- amorphous InGaZnO4 of low density (5.24 g/cm³), Ga atom (bonded to 4 O; 2.99 Å from the defect) at interstitial H (charge -1; as a hydroxyl; nearest metals Ga at 2.3 Å, Zn at 2.6 Å, Ga at 2.7 Å, Ga at 3.0 Å and In at 3.6 Å): LAK on r²SCAN geometries (remark: such values missed their lab check; a learned potential made the glass; metals trap two of the electrons, and in HSE06 such forms are almost never as stable as charge +1) quadrupole coupling C_Q of ⁷¹Ga 13.3 MHz
- non-crystalline In-Ga oxide of metal composition In:Ga = 1:1, Ga atom (bonded to 4 O; 3.58 Å from the defect) at an O vacancy (charge 0; the missing O was bonded to 1 In and 2 Ga; nearest metals Ga at 1.5 Å, Ga at 1.6 Å, In at 2.3 Å, In at 3.5 Å and Ga at 3.6 Å): LAK on r²SCAN geometries (remark: such values missed their lab check; a learned potential made the glass; includes a lasting rearrangement of the glass; the sign means little, as η is near 1) quadrupole coupling C_Q of ⁷¹Ga 14.8 MHz
- amorphous Ga2O3, Ga atom (bonded to 5 O at 1.83 to 2.26 Å), defect-free, quenched sample 4: r²SCAN with semicore states (remark: such values missed their lab check; a learned potential made the glass) quadrupole coupling C_Q of ⁷¹Ga -18.5 MHz
- a-InGaZnO (In:Ga:Zn = 2:3:1), Ga atom (bonded to 5 O at 1.80 to 2.16 Å), defect-free, melt-quenched sample 1: DFT (r2SCAN) (remark: such values missed their lab check; a learned potential made the glass) quadrupole coupling C_Q of ⁷¹Ga -12.2 MHz, field-gradient asymmetry η 0.33
- amorphous In-Ga-Zn oxide (In:Ga:Zn = 3:2:1), Ga atom (bonded to 4 O; 3.75 Å from the defect) at an O vacancy holding one H (charge -1; as H on metal; the missing O was bonded to 2 In and 1 Zn; nearest metals In at 2.0 Å, Zn at 2.3 Å, In at 2.5 Å, Ga at 2.8 Å and Ga at 3.4 Å): LAK on r²SCAN geometries (remark: such values missed their lab check; a learned potential made the glass; it may ionize in a larger cell; metals trap two of the electrons, and in HSE06 such forms are almost never as stable as charge +1) quadrupole coupling C_Q of ⁷¹Ga 29.4 MHz
- amorphous In-Ga-Zn oxide (In:Ga:Zn = 3:1:2), Ga atom (bonded to 4 O; 3.48 Å from the defect) at an O vacancy holding two H (charge +2; as one H on metal and a hydroxyl; the missing O was bonded to 1 In, 1 Ga and 2 Zn; nearest metals Zn at 1.7 Å, Ga at 2.0 Å, Zn at 2.1 Å, In at 3.0 Å and Ga at 3.4 Å): LAK on r²SCAN geometries (remark: such values missed their lab check; a learned potential made the glass; includes a lasting rearrangement of the glass) quadrupole coupling C_Q of ⁷¹Ga 23.1 MHz
- non-crystalline Ga-Zn oxide of metal composition Ga:Zn = 5:1, Ga atom (bonded to 5 O at 1.84 to 2.11 Å), defect-free, melt-quenched sample 1: DFT (r2SCAN) (remark: such values missed their lab check; a learned potential made the glass) quadrupole coupling C_Q of ⁷¹Ga 13.5 MHz, field-gradient asymmetry η 0.79
- a-InGaZnO (In:Ga:Zn = 2:1:3), Ga atom (bonded to 4 O; 3.55 Å from the defect) at an O vacancy holding two H (charge 0; as two H on metals; the missing O was bonded to 1 In and 2 Zn; nearest metals Zn at 2.2 Å, In at 2.2 Å, Zn at 2.4 Å, In at 2.9 Å and Zn at 3.2 Å): HSE06 on r²SCAN geometries (remark: such values missed their lab check; a learned potential made the glass) quadrupole coupling C_Q of ⁷¹Ga 16.3 MHz